Simulation summary

1. Rb2Sr2IrO6 (space group C2/m): r2SCAN shifted to the HSE06 gap computed offset of the absorption onset above the band gap 0.08 eV, lowest photon energy with direct absorption coefficient α_dir ≥ 10 μm⁻¹ 2.54 eV, absorption coefficient at 589 nm from direct transitions 0.00 per μm, ideal solar conversion efficiency of a 0.5 micron thick PV cell without phonon-assisted absorption 9.6 %
2. Bi2SrS4 (space group Cmcm, no. 63): r2SCAN shifted to the HSE06 gap + spin-orbit coupling computed offset of the absorption onset above the band gap 0.21 eV, lowest photon energy with direct absorption coefficient α_dir ≥ 10 μm⁻¹ 1.85 eV, absorption coefficient at 589 nm from direct transitions 19 per μm, ideal solar conversion efficiency of a 0.5 micron thick PV cell without phonon-assisted absorption 22.5 %
3. C12H12FNO3 (space group P-1, no. 2): r2SCAN+rVV10 modulus of rigidity (G) 5.4 GPa, E 14.3 GPa, Poisson's ratio (μ) 0.31, mass per unit volume 1.51 g/cm³, bulk modulus 11.5 GPa, universal anisotropy index A^U 15
4. Ga2CuPt2MnTi2 (space group P-4m2, no. 115): r²SCAN highest Ga NQR frequency 3.76 MHz
5. Pb2Ba3Cl10 (space group R-3m, no. 166): r2SCAN+rVV10 shifted to the HSE06 gap lowest photon energy with direct absorption coefficient α_dir ≥ 1 μm⁻¹ 5.07 eV, computed offset of the absorption onset above the band gap 0.13 eV, lowest photon energy with direct absorption coefficient α_dir ≥ 10 μm⁻¹ 5.34 eV, absorption coefficient at 589 nm from direct transitions 0.00 per μm, ideal solar conversion efficiency of a 0.5 micron thick PV cell without phonon-assisted absorption 0.0 %
6. Hg3Te2IBr (space group C2/m): r2SCAN+rVV10 average Bader volume per Hg atom 26.3 Å^3, average Bader volume per Te atom 36.5 Å^3, average Bader volume per I atom 44.0 Å^3, average Bader volume per Br atom 36.1 Å^3
7. CrAl2Ac3O9 (space group P-3m1, no. 164): r2SCAN+U nearest-neighbour Al–O distance 1.92 Å, nearest-neighbour Cr–O distance 1.99 Å, nearest-neighbour Ac–O distance 2.74 Å
8. Rh2NiMg (space group P4/mmm, no. 123): r²SCAN ε_2 at 0.5 eV excluding the intraband (Drude) term 102, ε_2 at 0.75 eV excluding the intraband (Drude) term 108, ε_2 at 1 eV excluding the intraband (Drude) term 65, ε_2 at 1.25 eV excluding the intraband (Drude) term 40, ε_2 at 1.5 eV excluding the intraband (Drude) term 26, ε_2 at 2 eV excluding the intraband (Drude) term 20
9. FeLa7Br12 (space group R-3, no. 148): r2SCAN+rVV10 CBM effective mass 4.10 m_e
10. BaAu10Al2 (space group Fmmm): r²SCAN computed fundamental gap including spin–orbit effects 0.00 eV
11. In2ZnSr3 (space group Cmmm, no. 65): r²SCAN small-sphere absorption in water over the 400–700 nm range 31 μm²/μm³, small-sphere absorption in water over the 700–1350 nm range 7.1 μm²/μm³
12. GaLa2Ca (space group Cmcm, no. 63): r²SCAN La 5d PDOS per atom integrated over occupied states 2.3, centre of gravity of the occupied La 5d states with respect to the Fermi energy -1.05 eV, La 4f PDOS per atom integrated over occupied states 0.1, centre of gravity of the occupied La 4f states with respect to the Fermi energy -0.71 eV, Ga 4s PDOS per atom integrated over occupied states 1.3, centre of gravity of the occupied Ga 4s states with respect to the Fermi energy -5.88 eV
13. Sc2Cu5Al5 (space group Pmmm): r²SCAN bulk modulus 116 GPa
14. SnPt6Mg (space group P4/mmm, no. 123): r²SCAN average Bader volume per Mg atom 4.9 Å^3, average Bader volume per Pt atom 17.9 Å^3, average Bader volume per Sn atom 13.4 Å^3
15. CoPt3 (space group C2/m): r²SCAN product of resistivity and electron mean free path along the least favourable axis 10.7 ×10⁻¹⁶ Ω m², spin polarization P of the electric current 16 %
16. MoLaO4F (space group P21/c, no. 14): r²SCAN bulk modulus 70 GPa